DFT results

otherwise clean Si(001)-2×1, with its top layer of Ge, reaction GeH2* → GeH* + H* (decomposition of an adsorbed fragment; the group's H moves to a surface Ge atom that is two bonds from its site) bridging the two atoms of one dimer (Ge and Ge), 2.36 nm² cell; r2SCAN+rVV10 (remark: a state with two lone dangling bonds may have a lower, spin-polarized form); d_H-Ge (new bond, final state) 1.53 Å
otherwise clean Ge(001)-2×1 with an in-plane strain of −3.0%, reaction BH2* → BH* + H* (decomposition of an adsorbed fragment; the group's H moves to a surface Ge atom that is two bonds from its site, and its B atom bonds to a surface Ge atom that is bonded to its site) at the two atoms of one dimer (Ge-BH2 and Ge-H), 2.41 nm² surface cell; r2SCAN+rVV10 (remark: the surface rearranged as it relaxed); d_H-Ge (new bond, final state) 1.54 Å; d_B-Ge (new bond, final state) 2.04 Å